Calculated properties

According to GGA-PBEsol, the band of the umbrella of CH3 bonded to Si (3 modes per cell) at the reacting site after the step O-H* + SiMe3(OEt) → O-SiMe3* + EtOH on a-SiO2 terminated by OH at an areal density of 4.1 nm⁻² (1.5 nm² cell) (remark: not checked against measurements; one small patch, and a learned potential made the glass; the product may have lower forms) has an I_IR per cell (E ⊥ surface) of 29 km/mol.